r²SCAN+rVV10 run on a free-standing (101) film of 8 cation layers cut from polar orthorhombic (Pca21) HfO2, polar axis c, with 5 H2O taken up on each face per 36 Å² cell (remark: not checked against measurements; it may have no barrier to the lower form; some molecules are loosely bound and turn easily; sensitive to the arrangement of H; only metastable) finished: difference in vacuum energy level, positively poled face minus negatively poled face = -3.03 eV, ΔIP vs. bare film (bulk VBM reference, mean of both surfaces) = 0.62 eV
r²SCAN+rVV10 run on freestanding (101)-oriented Hf0.5Zr0.5O2 thin film 8 cation layers thick, cut from the ferroelectric orthorhombic Pca2_1 phase, polar axis c, Hf and Zr in alternate planes, with 1 × (Cl⁻ added on the positive face and H⁺ added on the negative face) per 37 Å² cell (remark: not checked against measurements; sensitive to the arrangement of H) finished: difference in vacuum energy level, positively poled face minus negatively poled face = 1.34 eV, ΔIP vs. bare film (bulk VBM reference, mean of both surfaces) = 0.11 eV